According to MACE-MPA-0 (machine-learned potential), Sb7As in R3m, no. 160 has a bulk elastic modulus of 36 GPa.

At the PET-OMat-S (machine-learned potential) level, the Mn-Fe-Co-Ni compound Mn2FeCoNi12 in Pmmm, no. 47 shows an atomic volume of 11.1 Å³/atom.

At the WC level, HfZrO4 in P-4m2 (+1.5% biaxial strain in the (001) plane, other dimensions held) shows a calculated direct gap Eg,dir of 4.077 eV.

At the DFT-LDA level, the indium gallium aluminum nitride In3Ga2AlN6 in Cm, no. 8 (+1% [001] uniaxial strain, lateral dimensions fixed) shows an electron band mass of 0.08 m0.

According to DFT (PBEsol), ordered Na0.5Li0.5S in P3m1, no. 156 (+0.5% isotropic strain within the (0001) plane) has a strain perpendicular to the (0001) plane of -0.164 %.

According to DFT (PBEsol), a 2D sheet of hafnium sulfide HfS2 has a mean in-plane stiffness (2D Young's modulus) of 80.90 N/m.

According to DFT (PBE), Sr2MgOsO6 in Fm-3m has a magnetization M of 0.19 μB/atom.

At the DFT (PBEsol) level, SrTiO3 in P4mm (at 20 GPa) shows a volume change of -8.632 %.

At the optB86b-vdW+U level, NaCoO2 in Pmmn shows a largest on-site spin moment of 3.198 μ_B.

According to rev-vdW-DF2, the lithium chloride LiCl in I4/mmm, no. 139 (remark: doubtful) has a mean nearest-neighbour distance of 2.474 angstrom, a cell parameter along the c axis of 13.12 angstrom and an average nearest-neighbor distance at the 2-coordinate Li site of 2.483 angstrom.

According to DFT (PBEsol), the strontium scandium hafnium oxide SrSc2HfO6 in R32, no. 155 has an atomic volume of 12.4 Å³/atom.

At the DFT (PBEsol) level, SiGe3C4 in P-43m (+2% uniaxial strain along [001]) shows an atomic volume of 11.6 Å³/atom.

According to PET-OMat-S (machine-learned potential), the indium gallium antimonide In2GaSb3 in P3m1, no. 156 has a lowest ω_opt(Γ) (< 0 if imaginary) of 25.07 cm-1.

At the MACE-MPA-0 (machine-learned potential) level, ordered Hf0.75Zr0.25O2 in Pmm2, no. 25 (-1.2% isotropic strain within the (100) plane) shows an elastic strain energy of 2.544 meV atom⁻¹ and a ⟨σ∥⟩ (tension positive) of -3.038 GPa.

According to rVV10, ordered W0.25Mo0.75S2 in P-6m2, no. 187 has a formation energy of -0.95 eV per atom.

According to vdW-DF2, ZrWSe2Te2 in P3m1, no. 156 has a calculated electronic band gap of 0.00 eV.